{"compound": "Y3Zn2", "space_group": "Cmmm", "method": "LDA", "calculated energy band gap [eV]": 0.0}
{"compound": "CuPd₂Zn", "space_group": "Fm3̄m", "system": "+1.6% biaxial (110) strain at constant perpendicular cell length", "method": "HSE03", "calculated energy band gap [eV]": 0.0}